binary-encounter-Bethe (BEB) theory on Hartree-Fock orbitals with an ωB97M-V threshold gives gaseous RhF(CO)3 (name: tricarbonylfluororhodium) (remark: not checked against measurements; Hartree-Fock's electronic state may differ from DFT's) a total EI cross section (70 eV) of 12.6 Å², a total EI cross section (100 eV) of 13.1 Å², a total EI cross section (200 eV) of 11.6 Å², a total EI cross section (500 eV) of 7.42 Å² and a total EI cross section (1000 eV) of 4.67 Å².
binary-encounter-Bethe (BEB) theory on Hartree-Fock orbitals with an ωB97M-V threshold predicts that gaseous MoS3 (name: molybdenum trisulfide) (remark: not checked against measurements; Hartree-Fock's electronic state may differ from DFT's) has a total EI cross section (70 eV) of 15.4 Å², a total EI cross section (100 eV) of 14.5 Å², a total EI cross section (200 eV) of 10.9 Å², a total EI cross section (500 eV) of 6.19 Å² and a total EI cross section (1000 eV) of 3.70 Å².
binary-encounter-Bethe (BEB) theory on Hartree-Fock orbitals with an ωB97M-V threshold predicts that gaseous Mo(O2CH)3 (name: tris(formato)molybdenum) (remark: not checked against measurements; Hartree-Fock's electronic state may differ from DFT's) has a total EI cross section (70 eV) of 15.9 Å², a total EI cross section (100 eV) of 16.6 Å², a total EI cross section (200 eV) of 14.5 Å², a total EI cross section (500 eV) of 9.17 Å² and a total EI cross section (1000 eV) of 5.73 Å².
binary-encounter-Bethe (BEB) theory on Hartree-Fock orbitals with an ωB97M-V threshold predicts that gaseous GeH2Et2 (name: diethylgermane) (remark: not checked against measurements) has a total EI cross section (70 eV) of 15.2 Å², a total EI cross section (100 eV) of 14.6 Å², a total EI cross section (200 eV) of 11.3 Å², a total EI cross section (500 eV) of 6.50 Å² and a total EI cross section (1000 eV) of 3.91 Å².
binary-encounter-Bethe (BEB) theory on Hartree-Fock orbitals with an ωB97M-V threshold predicts that gaseous WCl5(OMe2) (name: pentachloro(dimethyl ether)tungsten) (remark: not checked against measurements; its ionization threshold is unsure; Hartree-Fock's electronic state may differ from DFT's) has a total EI cross section (70 eV) of 25.7 Å², a total EI cross section (100 eV) of 25.1 Å², a total EI cross section (200 eV) of 19.9 Å², a total EI cross section (500 eV) of 11.7 Å² and a total EI cross section (1000 eV) of 7.06 Å².
binary-encounter-Bethe (BEB) theory on Hartree-Fock orbitals with an ωB97M-V threshold gives gaseous AsH2(SH) (name: (sulfanyl)arsine) (remark: not checked against measurements) a total EI cross section (70 eV) of 9.00 Å², a total EI cross section (100 eV) of 8.30 Å², a total EI cross section (200 eV) of 6.09 Å², a total EI cross section (500 eV) of 3.35 Å² and a total EI cross section (1000 eV) of 1.98 Å².
binary-encounter-Bethe (BEB) theory on Hartree-Fock orbitals with an ωB97M-V threshold predicts that gaseous norbornadiene (name: bicyclo[2.2.1]hepta-2,5-diene) (remark: not checked against measurements) has a total EI cross section (70 eV) of 15.6 Å², a total EI cross section (100 eV) of 15.2 Å², a total EI cross section (200 eV) of 12.1 Å², a total EI cross section (500 eV) of 7.05 Å² and a total EI cross section (1000 eV) of 4.27 Å².
binary-encounter-Bethe (BEB) theory on Hartree-Fock orbitals with an ωB97M-V threshold predicts that gaseous Si(NMe2)(OMe) (name: (dimethylamido)(methoxo)silicon) (remark: not checked against measurements) has a total EI cross section (70 eV) of 15.0 Å², a total EI cross section (100 eV) of 14.6 Å², a total EI cross section (200 eV) of 11.6 Å², a total EI cross section (500 eV) of 6.85 Å² and a total EI cross section (1000 eV) of 4.16 Å².